Calculated properties

monoclinic Mg₂Hg₂PbGe₃As₈ (C2, No. 5) was studied in DFT-LDA (remark: doubtful: it includes the strain energy of another functional's geometry), where its ΔE_mix vs. I4̄ MgHgPb₂As₄ and I4̄ MgHgGe₂As₄ equals 8.712 meV/atom.